* YLuNi2Sb2 (space group P-4m2): r2SCAN+rVV10 YNiSb–LuNiSb mixing energy (F-43m endmembers as reference) 3.510 meV atom⁻¹